First-principles data

Calculations on the Va_Co⁰ defect in RuCo2Cu (space group No. 123) (32-atom host supercell) with r2SCAN+rVV10 yield a density of states within about 0.4 eV of the Fermi level of 0.572 states/eV per atom, a spin polarisation near the Fermi level of -22.56 %, a net spin moment of the cell of 44.24 μB and a largest spin moment on one atom of 2.150 μB.
With HSE06, we obtain for IrSb2 (space group P21/c) a calculated smallest direct gap of 1.103 eV.
Calculations on the (010) facet of Tl2ZrSe3 (space group No. 11) (8.0 Å slab) with mBEEF yield an electron affinity of 3.55 eV.
Calculations on the (100) facet of BaLaNO (space group No. 29) (11.1 Å slab) with SevenNet-0 (machine-learned potential) yield a surface energy of 0.50 J/m2.
Calculations on Fe2Ge (space group P-62m) with PBEsol (remark: without LO-TO splitting) yield a highest zone-center phonon frequency of 318 cm-1.
Calculations on the Al_S defect in gallium monosulfide (GaS) (space group No. 166) (1 out of 26) with rVV10 yield a substitution energy of 3.68 eV.
Calculations on Ta2Sn3Se10 (space group P-3m1) with HSE06+D3(BJ) yield a density of states within about 0.4 eV of the Fermi level of 0.236 states/eV per atom.
With LAK, we obtain for the K_Ca defect in calcium monoaluminate (CaAl2O4) (space group No. 11) (1 out of 4) (remark: doubtful: the moment doesn't fit the electron count, so bands are partly filled on this k-mesh) a net spin moment of the cell of 0.891 μB and a largest spin moment on one atom of 0.105 μB.